DFT results

We ran DFT-r2SCAN on cubic InRhCoNb in F-43m and found that its interband onset is 0.66 eV, its sunlight absorbed by an opaque piece is 45 %, its daylight through a 10 nm film is 13 % and its mean interband ε2 from 800 to 2500 nm is 16. We ran r²SCAN+rVV10 on triclinic C6H6ClO2PSn in P-1 and found that its elastic constant (C44) is 10.3 GPa, its elastic constant (C55) is 3.3 GPa, its elastic constant (C66) is 8.9 GPa, its elastic constant (C14) is 1.0 GPa, its elastic constant (C15) is 1.2 GPa and its elastic constant (C16) is -0.3 GPa. When MgPd4Au3 in I4/mmm is calculated with DFT-r2SCAN, the mean Bader charge (Mg) is 1.63 e, the mean Bader charge (Pd) is -0.21 e and the mean Bader charge (Au) is -0.27 e. We ran DFT-HSE06 on rhombohedral EuZrB2O6 in R-3 and found that its computed band gap is 2.7 eV. We ran r²SCAN+U on monoclinic Cu5Mn2O18P4 in C2 and found that its electron mass (along b) is 4.2 m_e. When cubic K2Mn2S3O12 in P2_13 is calculated with r²SCAN+U, the energy of formation is -2.0 eV/atom. We ran r²SCAN+U on monoclinic Ti2CrF9 in C2 and found that its electron mass (along b) is 1.4 m_e and its electron mass (at 35° from the normal to the ab plane) is 1.5 m_e. We ran DFT-r2SCAN on orthorhombic Sn2In2Ba3 in Immm and found that its plasma frequency is 2.00 eV, its rms Fermi velocity is 4.00 ×10⁵ m/s, its resistivity times mean free path is 52.3 ×10⁻¹⁶ Ω m², its lowest plasma frequency is 0.70 eV, its highest plasma frequency is 2.64 eV and its resistivity times mean free path along best axis is 29.6 ×10⁻¹⁶ Ω m². When monoclinic C16H10N4O8Zn2 in P2_1/c is calculated with r²SCAN+rVV10, the electrons per atom (filled shells, N 2p) is 3.7, the band centre from the valence band top (filled shells, N 2p) is -6.05 eV, the electrons per atom (filled shells, H 1s) is 0.6 and the band centre from the valence band top (filled shells, H 1s) is -7.31 eV. We ran DFT-r2SCAN on ZrTiMoPt in F-43m and found that its unscreened plasma energy of free electrons is 3.44 eV, its lowest plasmon is 14.21 eV, its sunlight absorbed by an opaque piece is 38 %, its daylight through a 10 nm film is 14 % and its mean interband ε2 from 800 to 2500 nm is 50. We ran DFT-r2SCAN on hexagonal Ga5InSr5 in P-6m2 and found that its width of hyperbolic range is 0.00 eV and its mean interband ε2 from 800 to 2500 nm is 30. When tetragonal Sn12GaCa3 in P4/mmm is calculated with DFT-r2SCAN, the absorption of a small sphere in water (400 to 700 nm) is 7.7 μm²/μm³ and the absorption of a small sphere in water (700 to 1350 nm) is 1.4 μm²/μm³. We ran DFT-r2SCAN on hexagonal RuSr3N3 in P6_3/m and found that its resistivity times mean free path along worst axis is 328 ×10⁻¹⁶ Ω m². We ran DFT-r2SCAN on tetragonal Al14W in P4_2/mnm and found that its volume is 16 Å³/atom. When Cs2HfSe3 in Cmcm is calculated with r²SCAN+rVV10, the mean Bader charge (Cs) is 0.80 e, the mean Bader charge (Hf) is 2.02 e and the mean Bader charge (Se) is -1.21 e. When tetragonal Zn2PtPd in P4/mmm is calculated with DFT-r2SCAN, the interband ε2 (3 eV) is 9.2 and the interband ε2 (5 eV) is 6.8.